1. CuAgAl2O4 in I-4, no. 82: PBEsol V/N 12 A^3/atom
2. WMoAgAl9 in P312, no. 149: PBEsol V/N 15 A^3/atom